Calculated properties

An O atom (bonded to 1 In and 3 Zn; 2.67 Å from the defect) at interstitial H (charge +1; as a hydroxyl; nearest metals Zn at 2.5 Å, In at 2.5 Å, Ga at 2.6 Å, Zn at 2.7 Å and Zn at 3.0 Å) in amorphous In-Ga-Zn oxide (In:Ga:Zn = 5:1:6) was studied in r²SCAN (remark: not checked against measurements; a learned potential made the glass; includes a lasting rearrangement of the glass; without the cell's charged background, about 0.2 eV higher per unit of positive charge; with the core hole its sign may differ), where its O 1s XPS binding energy shift (initial-state approximation) referenced to the mean of all O sites in the defect-free film equals 0.01 eV and its O 1s binding energy shift in the initial-state approximation, relative to the same atom without the defect equals -0.10 eV.

Li1 Pt7 (Fm-3m, no. 225) (r2SCAN structure) was studied in r²SCAN, where its areal ballistic conductance for transport normal to the (001) plane equals 1.39 ×10¹⁵ S/m², its areal ballistic conductance for transport normal to the (110) plane equals 1.39 ×10¹⁵ S/m² and its areal ballistic conductance for transport normal to the (111) plane equals 1.31 ×10¹⁵ S/m².

Si(CH3)2(N(C(CH3)(NCH3))(CH3)) adsorbed on Ru(0001) was studied in optB88-vdW//rev-vdW-DF2 (remark: the same calculation in rev-vdW-DF2 missed its lab check), where its E_f (vs. CH4(g), NH3(g), SiH4(g), H2(g)) equals 1.66 eV.

Within PBEsol ΔSCF on r²SCAN+rVV10 geometries, a surface Ru atom (bonded to H, 6 Al and 4 Ru; 0.1 Å above the adsorbate-free surface's top heavy atom) beside reacted EtSH (split into C2H5S (on Ru) and H (on Ru)) on bare RuAl (110) substrate (coverage 1.00 per nm²) (remark: its lab check passed, but had no case like this; its calibration, in a metal, may not carry over; other products may be lower) is found to have a BE(Ru 3d5/2) relative to the Fermi edge with single-line experimental calibration of 278.63 eV.